Calculated properties

| compound | symmetry | functional | result |
|---|---|---|---|
| Ba4 Co4 La2 O15 Sr2 | No. 9 | r2SCAN | Curie Weiss temperature -247 K |
| C26H32N2NiO2S4 | No. 2 | HSE06 | calculated band gap 3.32 eV |
| Sr3Au2 | P4/mbm | r2SCAN | resistivity times mean free path along worst axis 26.6 ×10⁻¹⁶ Ω m² |
| Ca1 Rh4 Sc1 | No. 216 | r2SCAN | states at the Fermi level per eV per atom of its element (Ca 3d) 0.11; states at the Fermi level per eV per atom of its element (Sc 3d) 0.26; states at the Fermi level per eV per atom of its element (Rh 4d) 0.80 |
| K1 O13 P4 Ta1 | No. 19 | r2SCAN | mean Bader basin volume (K) 18.8 Å³; mean Bader basin volume (Ta) 8.9 Å³; mean Bader basin volume (P) 3.0 Å³; mean Bader basin volume (O) 17.3 Å³ |
| Bi1 Cu1 S3 Sr1 | No. 63 | r2SCAN | calculated least direct gap 1.83 eV; calculated band gap with spin-orbit coupling 0.99 eV |
| C6H8MnN8O4 | Pnnm | r²SCAN+rVV10 | energy above hull 259 meV/atom; cohesive energy 4.71 eV/atom; density 1.83 g/cm³ |
| F2 O1 Te1 | No. 4 | r2SCAN | mean electron mass 2.10 electron masses |
| Hf1 N5 Sc5 | No. 12 | r2SCAN | elastic constant (C11) 382 GPa; elastic constant (C12) 96.2 GPa; elastic constant (C13) 91.1 GPa; elastic constant (C22) 399 GPa; elastic constant (C23) 94.4 GPa; elastic constant (C33) 389 GPa |
| Br3 Cs1 Rb2 | No. 164 | r²SCAN+rVV10 | mean electron mass 0.39 electron masses |
| Ba2 O6 Sn1 Zr1 | No. 225 | r2SCAN | bulk modulus 162 GPa |
| Co8 Mn3 Si5 | No. 221 | r2SCAN | nearest neighbours (Co–Si) 2.36 Å; nearest neighbours (Mn–Co) 2.43 Å |